First-principles data

Crystal, Space group, System, Method, Remark, Effective activation energy for Hf vacancy-mediated diffusion along the a axis at 300 °C (formation + migration) [eV], Effective activation energy for diffusion along a via the Si antisite-vacancy pair at 300 °C (formation + migration) [eV], "Effective E_a of diffusion by the divacancy mechanism at 300 °C, a direction, sum of formation and migration energies [eV]", "Apparent activation energy of a-axis diffusion by the Hf interstitial mechanism at 300 °C, including defect formation and migration [eV]"
orthorhombic HfSi2, "Cmcm, orthorhombic", Si-rich by 0.2 at.%, RPBE + dilute-defect thermodynamics, the same calculation in r2SCAN missed its lab check on diffusion in compounds; a lower path may exist, 5.33, 3.79, 3.34, 7.58